* Si: the Si(001) surface with 1 C, 2 Ge and 1 H added, structure 307de5: PBEsol energy from the start -2.32 eV